Compound & Method & Zero-phonon line [eV] & Stark dipole along z [D] \\
\hline
OV in its neutral charge state with a cap of three tin atoms in 3C-SiC subjected to a strain of (+0.8, +0.8, 0)% & r2SCAN & 1.210 & -1.21 \\